Calculated properties

diffusion of the pair of substitutional Cu and a vacancy on Ti sites along the Σ5 (310)[001] symmetric tilt grain boundary in rock-salt TiN by PBEsol (remark: not checked against measurements) -> energy of the defect at the boundary minus that of the same defect in bulk TiN -1.58 eV